## Ni3Ge0.5Fe0.5 (Pm-3m, no. 221), random solid solution
DFT-r2SCAN results
ΔHf: -0.17 eV per atom

## CuGa(Te1−xSx)2 (x = 0.25) (I-42d, no. 122), random solid solution
r2SCAN+rVV10 results
ΔHf: -0.38 eV per atom

## ZnGaRhO4 (Fd-3m), random alloy
DFT-r2SCAN results
ΔHf: -1.59 eV per atom

## (CuxIn1−x)2O (x = 0.95) (Pn-3m, no. 224), random solid solution
DFT-r2SCAN results
remark: The cell didn't keep the structure that is given, since its atoms moved up to 1.3 Å from their sites, so its values are those of a distorted form
ΔHf: -0.48 eV per atom